Computed values

At the r2SCAN+rVV10 level, a polar tetragonal (P4mm) PbTiO3(001) slab between the (001) faces of two short-circuited chromium electrodes (17 cation planes thick, ending in PbO, bcc Cr strained to fit the film, abrupt single-domain model, at the interface that the polarization points away from) (remark: not checked against measurements) shows an areal density of contacts from the film's O to the electrode's Cr of 6.6 per nm², a shortest length of contacts from the film's O to the electrode's Cr of 1.71 Å, a mean length of contacts from the film's O to the electrode's Cr of 1.71 Å, an areal density of contacts from the film's Pb to the electrode's Cr of 6.6 per nm², a shortest length of contacts from the film's Pb to the electrode's Cr of 2.70 Å and a mean length of contacts from the film's Pb to the electrode's Cr of 2.70 Å.